{"compound": "rhombohedral CdNiTeO6", "space_group": "R3", "method": "r²SCAN+U", "magnetic moment per atom [μB per atom]": 0.0}
{"compound": "hexagonal SmOF", "space_group": "P6_3mc", "method": "vdW-DF-cx", "remark": "4f moments left out", "magnetic moment per atom [μB per atom]": 0.0}
{"compound": "tetragonal LaMnPO", "space_group": "P4/nmm", "method": "r2SCAN", "magnetic moment per atom [μB per atom]": 0.0}
{"compound": "rhombohedral LaOBr", "space_group": "R-3m", "method": "r²SCAN+rVV10", "magnetic moment per atom [μB per atom]": 0.0}